Computed values

| Formula | Symmetry | System | Method | Remark | Result |
|---|---|---|---|---|---|
| monoclinic S2 Se4 Sn2 V1 | Cm, No. 8 | sheet, 2 layers thick | LDA | - | WF 5.78 eV |
| tetragonal Ag1 Sr5 Zn4 | P4/mmm, No. 123 | (101) surface, 3.7-Å-thick slab | HSE06 | doubtful: it includes the strain energy of another functional's geometry | surface energy γ 0.66 J m-2 |
| cubic Br3 Ca3 Sb1 | Pm$\bar{3}$m, No. 221 | neutral vacant calcium site, 28 atoms per supercell | r2SCAN | - | average outward displacement of the defect's nearest neighbors 0.037 angstrom; maximum atomic displacement in the host lattice 0.130 angstrom |
| CdTa2O6 | C2/m | - | PBEsol | - | B$_0$ 116 GPa |